According to r²SCAN+D3(BJ), Sc substituting for Zr in ZrTiSe4 (P2/m) (1 in 4) has a cell parameter a of 5.999 angstrom, a unit cell dimension b of 3.666 angstrom, a lattice parameter c of 6.367 angstrom, an average bond length at the dopant site (6 nearest neighbors) of 2.667 angstrom and a per-atom volume change ΔV/V0 of -1.413 %.

According to r²SCAN, C2GaV3 (P6_3/mmc, No. 194) has a cell parameter a of 2.919 angstrom and a lattice parameter c of 17.60 angstrom.

At the GGA-PBEsol level, a substitutional mercury impurity at the copper site in AgCl4Cu2 (P-42m, No. 111) (on 1 of 8 sublattice sites) shows a cell parameter a of 5.264 angstrom, a lattice parameter c of 5.887 angstrom, an average bond length at the dopant site (4 nearest neighbors) of 2.516 angstrom and a per-atom volume change ΔV/V0 of 3.062 %.

At the GGA-PBEsol level, a substitutional niobium impurity at the titanium site in InNTi3 (R-3m, No. 166) (on 1 of 21 sublattice sites) shows a cell parameter a of 5.911 angstrom, a lattice parameter c of 7.186 angstrom, an average bond length at the dopant site (2 nearest neighbors) of 2.201 angstrom and a per-atom volume change ΔV/V0 of 0.472 %.

According to r²SCAN, Pd substituting for Pt in Sr5PtAg2 (P-1) (1 in 4) has a cell parameter a of 7.581 angstrom, a unit cell dimension b of 8.427 angstrom, a lattice parameter c of 9.930 angstrom, an average bond length at the dopant site (6 nearest neighbors) of 3.037 angstrom and a per-atom volume change ΔV/V0 of 0.203 %.

According to r²SCAN, a substitutional cadmium impurity at the magnesium site in Al3Ca2MgPt4 (P-4m2, No. 115) (on 1 of 4 sublattice sites) has a cell parameter a of 4.174 angstrom, a lattice parameter c of 10.87 angstrom, an average bond length at the dopant site (8 nearest neighbors) of 2.818 angstrom and a per-atom volume change ΔV/V0 of 0.373 %.

At the r²SCAN level, Cr substituting for Ti in L12 TiAl3 (Pm-3m) (1 in 8) shows a cell parameter a of 3.953 angstrom, an average bond length at the dopant site (12 nearest neighbors) of 2.779 angstrom and a per-atom volume change ΔV/V0 of -0.222 %.

At the GGA-PBEsol level, a (10-10) film of Al3Ir2PdZr3 (slab thickness of about 12 Å, surface indexed in the ordered cell) shows a cell parameter a of 3.518 angstrom, a unit cell dimension b of 7.110 angstrom, an average nearest-neighbor distance of 2.619 angstrom and a vertical height h between the lowest and highest atoms of 10.79 angstrom.

According to r²SCAN, a substitutional iridium impurity at the silicon site in cubic CaO3Si perovskite (Pm-3m, No. 221) (on 1 of 7 sublattice sites) has a cell parameter a of 3.624 angstrom, an average bond length at the dopant site (6 nearest neighbors) of 1.952 angstrom and a per-atom volume change ΔV/V0 of 4.500 %.

Experiment gives GdIS (hexagonal, P-6) a density of 4.98 g/cm³ (X-ray density). According to rVV10, GdIS (Pmmn, No. 59) has a cell parameter a of 4.269 angstrom, a unit cell dimension b of 5.424 angstrom, a lattice parameter c of 9.039 angstrom, a density of 5.018 g/cm³, an average nearest-neighbor distance of 2.868 angstrom and a mean interlayer d-spacing of 9.039 angstrom.

At the GGA-PBEsol level, a substitutional cobalt impurity at the platinum site (site 1 of 4) in In2Pt9Zn (P4/mmm, No. 123) (on 1 of 18 sublattice sites) shows a cell parameter a of 3.962 angstrom, a lattice parameter c of 11.70 angstrom, an average bond length at the dopant site (12 nearest neighbors) of 2.704 angstrom and a per-atom volume change ΔV/V0 of -0.969 %.

At the r²SCAN level, a substitutional tungsten impurity at the niobium site (8-fold site) in Nb6Ru7Ta (P-1, No. 2) (on 1 of 12 sublattice sites) shows a cell parameter a of 4.375 angstrom, a unit cell dimension b of 5.454 angstrom, a lattice parameter c of 9.536 angstrom, an average bond length at the dopant site (8 nearest neighbors) of 2.650 angstrom and a per-atom volume change ΔV/V0 of -0.379 %.

According to r²SCAN, a substitutional phosphorus impurity at the oxygen site in Hf2N2O (I4/mmm, No. 139) (on 1 of 5 sublattice sites) has a cell parameter a of 3.969 angstrom, a lattice parameter c of 11.18 angstrom, an average bond length at the dopant site (2 nearest neighbors) of 2.419 angstrom and a per-atom volume change ΔV/V0 of 2.718 %.

At the HSE level, MgO7SSn2Zn3 (Cm, No. 8) (middle dopant pair) shows a cell parameter a of 10.80 angstrom, a unit cell dimension b of 6.306 angstrom, a lattice parameter c of 11.11 angstrom and a minimum S–S separation of 3.995 angstrom.

According to GGA-PBEsol, a (11-20) film of Sc4Pt2CuZn (about 9 Å thick ({110} on the underlying cubic axes)) has a cell parameter a of 7.969 angstrom, a unit cell dimension b of 7.970 angstrom, an average nearest-neighbor distance of 2.682 angstrom and a vertical height h between the lowest and highest atoms of 7.134 angstrom.

At the r²SCAN level, a substitutional germanium impurity at the oxygen site in CuO (P4_2/mmc, No. 131) (12.5% Ge substitution) shows a cell parameter a of 3.008 angstrom, a lattice parameter c of 5.249 angstrom, an average bond length at the dopant site (4 nearest neighbors) of 2.157 angstrom and a per-atom volume change ΔV/V0 of 10.62 %.